Computed values

amorphous SiO2 surface with F at an areal density of 4.1 atoms/nm², O atom (in C4H12HfO4; bonded to C and Hf; one of 3 alike) of reacted Hf(OMe)4 (split into C3H9HfO3 (on O) and CH3O (on Si)), coverage 0.69 per nm²
functional: HSE06 ΔSCF on r2SCAN+rVV10 geometries
remark: its lab check passed, but had no case like this; one small patch, and a learned potential made the glass; the surface is metastable, as it has a lower form; other products may be lower
O 1s binding energy (referenced to the vacuum level of the adsorbate-free surface, calibrated to one measured line): 536.85 eV
O 1s core-level shift with respect to the substrate line: -1.95 eV

a-InGaZnO4 with OH coverage of 6.9 nm⁻², O atom (in ClMoO2; bonded to Mo; accepting an H bond from O; one of 2 alike) of the adsorbed product of the step O-H* + MoO2Cl2 → O-MoO2Cl* + HCl, coverage 0.86 per nm²
functional: HSE06 ΔSCF on r2SCAN+rVV10 geometries
remark: its lab check passed, but had no case like this; one small patch, and a learned potential made the glass; the surface is metastable, as it has a lower form; the product may have lower forms; less sure, as electrons probably drifted into a level that the hole pulls down
O 1s binding energy (referenced to the vacuum level of the adsorbate-free surface, calibrated to one measured line): 536.05 eV
O 1s core-level shift with respect to the substrate line: 1.51 eV

adsorbate-free Ru (0001) facet, O atom (bonded to N, and to Ru of the surface) of intact adsorbed N2O, coverage 0.99 per nm²
functional: PBEsol ΔSCF on r2SCAN+rVV10 geometries
remark: at best metastable, as a reacted form is lower
EB(O 1s) (EF = 0, calibrated to one experimental line): 530.38 eV

hydroxylated α-Al2O3(0001), with 15.3 bridging OH per nm², surface O atom (bonded to 2 Al, and to Al of the adsorbate; accepting an H bond from O; level with the adsorbate-free surface's top heavy atom; one of 2 alike) beside the adsorbed product of the step O-H* + O-AlMe(OiPr)* → (O)2Al(OiPr)* + CH4 (earlier: AlMe2(OiPr) monomer binds at O-H and loses Me as CH4), coverage 0.73 per nm²
functional: PBEsol ΔSCF on r2SCAN+rVV10 geometries
remark: its lab check passed, but had no case like this; the product may have lower forms
O 1s binding energy (referenced to the vacuum level of the adsorbate-free surface, calibrated to one measured line): 534.09 eV
O 1s core-level shift with respect to the substrate line: -0.25 eV

hydroxylated m-ZrO2(-111) at a bridging OH coverage of 4.5 nm⁻², O atom (bonded to H and C, and to Zr of the surface; donating an H bond to O) of intact adsorbed acetylacetone (enol), coverage 0.75 per nm²
functional: HSE06 ΔSCF on r2SCAN+rVV10 geometries
remark: its lab check passed, but had no case like this; at best metastable, as a reacted form is lower; a bond of the surface opens
O 1s binding energy (referenced to the vacuum level of the adsorbate-free surface, calibrated to one measured line): 537.67 eV
O 1s core-level shift with respect to the substrate line: 3.03 eV

bare (010) surface of NiSi (space group Pnma, b < a and b < c), O atom (bonded to C; one of 4 alike) of intact adsorbed W(CO)6, coverage 0.89 per nm²
functional: r2SCAN ΔSCF on r2SCAN+rVV10 geometries
remark: its lab check passed, but had no case like this; the thin slab distorts; the surface is metastable, as it has a lower form; a bond of the surface opens
EB(O 1s) (EF = 0, calibrated to one experimental line): 532.36 eV

OH/H-terminated Si(100)-(2×1) (one of each per dimer, all OH on the same side of the dimer row), surface O atom (bonded to Si, and to Hf of the adsorbate; level with the adsorbate-free surface's top heavy atom; one of 2 alike) beside the adsorbed product of the step O-H* + O-HfCl3* → (O)2HfCl2* + HCl (earlier: HfCl4 binds at O-H and loses Cl as HCl), coverage 0.85 per nm²
functional: PBEsol ΔSCF on r2SCAN+rVV10 geometries
remark: its lab check passed, but had no case like this; the product may have lower forms
O 1s binding energy (referenced to the vacuum level of the adsorbate-free surface, calibrated to one measured line): 535.73 eV

bare monoclinic-phase HfO2 (-111) substrate, O atom (bonded to C; 2.9 Å above the adsorbate-free surface's top heavy atom; one of 2 alike) of intact adsorbed Mo(CO)6, coverage 0.76 per nm²
functional: r2SCAN ΔSCF on r2SCAN+rVV10 geometries
remark: its lab check passed, but had no case like this
O 1s binding energy (referenced to the vacuum level of the adsorbate-free surface, calibrated to one measured line): 538.25 eV
O 1s core-level shift with respect to the substrate line: 2.77 eV
initial-state component of the O 1s binding energy shift with respect to the substrate line: 2.09 eV
final-state contribution to the O 1s core-level shift relative to the substrate peak: 0.68 eV

adsorbate-free Mo (110) facet, O atom (in C5MoO5; bonded to C, and to 3 Mo of the surface) of the adsorbed product of the step Mo(CO)6 → Mo(CO)5* + CO*, coverage 0.89 per nm²
functional: PBEsol ΔSCF on r2SCAN+rVV10 geometries
remark: its lab check passed, but had no case like this; the product may have lower forms
EB(O 1s) (EF = 0, calibrated to one experimental line): 531.97 eV